Compound, Space group, Case, Method, Result
zinc-blende GaAs, F-43m, "neutral Ga-on-As antisite, 32-atom cell, As-rich", PET-OMat-S (machine-learned potential), defect formation enthalpy ΔH_f 2.53 eV
(010) orthorhombic copper diselenide surface, -, film thickness 12.2 Å, PET-OMAD-S (machine-learned potential), γ_surf 0.23 J/m2
(010) ZrTaMo surface, "Cmmm, orthorhombic", film thickness 20.8 Å, DFT-PBE, calculated energy gap 0.00 eV
InAlAsSb, "R3m, rhombohedral", "neutral aluminum-site vacancy (V_Al), 28-atom simulation cell", DFT-r2SCAN, mean density of states in a window of roughly ±0.4 eV centred on E_F 0.352 states/eV per atom